1. CrRh12Zn3 [P4/mmm, #123]: PET-OMat-S (machine-learned potential) (remark: without LO-TO splitting) top zone-centre optical mode 228 cm⁻¹
2. Ti5Rh4Al [P4/mmm, #123]: DFT-LDA (remark: without LO-TO splitting) top zone-centre optical mode 335 cm⁻¹
3. Sc3GeN [Pm-3m, #221]: PET-OMat-S (machine-learned potential) (remark: without LO-TO splitting) top zone-centre optical mode 524 cm⁻¹
4. ScIn3C3 [P6_3/mmc, #194], on the lattice of ScGa3C3: DFT (PBEsol) (remark: without LO-TO splitting) top zone-centre optical mode 885 cm⁻¹
5. MgScHf [I4mm, #107]: DFT (PBEsol) (remark: without LO-TO splitting) top zone-centre optical mode 242 cm⁻¹
6. Zr5W4 [I4/mmm, #139]: PET-OMAD-S (machine-learned potential) (remark: without LO-TO splitting) top zone-centre optical mode 202 cm⁻¹
7. Mn2N [Pnnm, #58]: PET-OMat-S (machine-learned potential) (remark: without LO-TO splitting) top zone-centre optical mode 524 cm⁻¹
8. SrTaNO2 [P4mm, #99]: SevenNet-l3i5 (machine-learned potential) (remark: without LO-TO splitting) top zone-centre optical mode 698 cm⁻¹